1. HfTaO<sub>4</sub> (P-4m2): GGA-PBE D(E) averaged from about 0.2 eV below to about 0.2 eV above E<sub>F</sub> 0.681 states/eV per atom
2. InI, 2D sheet: LDA VBM depth below vacuum 5.17 eV